Re on Ta's site in amorphous TaB2 (mean over sites) was studied in r2SCAN (remark: not checked against measurements; a learned potential made the glass; sites were chosen for an easy hop of the host's atom), where its attractive interaction energy with a neighbouring Ta vacancy (negative if repulsive) equals -0.01 eV, its hopping barrier to a neighbouring vacant Ta site equals 1.62 eV and its Q − Q_self for the vacancy hop, with Ta as the self-diffusing atom (barrier difference less binding) equals -0.26 eV. Sn on Ta's site in amorphous Ni50Ta50 (mean over sites) was studied in PBEsol on r²SCAN geometries (remark: not checked against measurements; a learned potential made the glass; only 2 sites gave a value; sites were chosen for an easy hop of the host's atom), where its attractive interaction energy with a neighbouring Ta vacancy (negative if repulsive) equals 0.58 eV and its hopping barrier to a neighbouring vacant Ta site equals 0.21 eV. Within RPBE on r²SCAN geometries, Pt substituting for Ta in amorphous Ta50Si20N30 (sample mean, one value per site) (remark: not checked against measurements; a learned potential made the glass; sites were chosen for an easy hop of the host's atom) is found to have an attractive interaction energy with a neighbouring Ta vacancy (negative if repulsive) of 0.19 eV. Pd substituting for Ta in amorphous Ta40W35Si25 (sample mean, one value per site) was studied in r2SCAN (remark: not checked against measurements; a learned potential made the glass; only 2 sites gave a value; sites were chosen for an easy hop of the host's atom), where its attractive interaction energy with a neighbouring Ta vacancy (negative if repulsive) equals 0.13 eV, its hopping barrier to a neighbouring vacant Ta site equals 0.46 eV and its Q − Q_self for the vacancy hop, with Ta as the self-diffusing atom (barrier difference less binding) equals -0.61 eV. Within RPBE on r²SCAN geometries, V substituting for Ta in amorphous Ta39Al14N47 (sample mean, one value per site) (remark: not checked against measurements; a learned potential made the glass; sites were chosen for an easy hop of the host's atom) is found to have an attractive interaction energy with a neighbouring Ta vacancy (negative if repulsive) of -0.31 eV, a hopping barrier to a neighbouring vacant Ta site of 0.82 eV and a Q − Q_self for the vacancy hop, with Ta as the self-diffusing atom (barrier difference less binding) of -0.30 eV. Within RPBE on r²SCAN geometries, Rh on Ta's site in amorphous Ta50N32O18 (mean over sites) (remark: not checked against measurements; a learned potential made the glass; only 2 sites gave a value; sites were chosen for an easy hop of the host's atom) is found to have an attractive interaction energy with a neighbouring Ta vacancy (negative if repulsive) of -0.63 eV. Ir on Ta's site in amorphous TaN (mean over sites) was studied in RPBE on r²SCAN geometries (remark: not checked against measurements; a learned potential made the glass; only 1 site gave a value; sites were chosen for an easy hop of the host's atom), where its attractive interaction energy with a neighbouring Ta vacancy (negative if repulsive) equals -0.41 eV and its Q − Q_self for the vacancy hop, with Ta as the self-diffusing atom (barrier difference less binding) equals -0.87 eV. Within PBEsol on r²SCAN geometries, B on Ta's site in amorphous TaC (mean over sites) (remark: not checked against measurements; a learned potential made the glass; some hops differ from the host atom's; sites were chosen for an easy hop of the host's atom) is found to have an attractive interaction energy with a neighbouring Ta vacancy (negative if repulsive) of -0.07 eV and a Q − Q_self for the vacancy hop, with Ta as the self-diffusing atom (barrier difference less binding) of -0.67 eV.